Ru(0001) (clean surface), reaction Ru(EtCp)2 → C14H17Ru* + H* (by C-H scission; Ru(EtCp)2 = bis(ethylcyclopentadienyl)ruthenium) at a full inhibitor layer of trichloro(propyl)silane (bound by Si(nPr)Cl3 → SiC3H7Cl* + 2 Cl*; 1.3 per nm²), less one molecule per cell,, 1.57 nm² surface unit cell, gas-phase pressure of 10 Pa | transition-state theory on r²SCAN+rVV10 (remark: not checked against measurements; with estimated vibrations) | Arrhenius activation energy at 250 °C, relative to the adsorbed state 0.34 eV | log10 of the frequency factor for reaction of the adsorbed molecule in s⁻¹ at 250 °C 13.1 | log10 of the rate constant from the adsorbed state in s⁻¹ at 250 °C 9.8 | log10 of the backward rate constant (s⁻¹) at 250 °C 6.8 | log10 of the reaction probability per impingement at T = 250 °C 0.0